DFT results

Within PBE+D3, In4 S1 Se2 Te1 (P3m1) (remark: doubtful: the gap is so narrow that the bands may be inverted) is found to have an electron effective mass m* of 0.07 mₑ.